Computed values

Si2GeO6 (space group C2) was studied in PW91 (remark: doubtful: it includes the strain energy of another functional's geometry), where its formation energy referenced to the P3121 phases of GeO2 and SiO2 equals 11.98 meV per atom.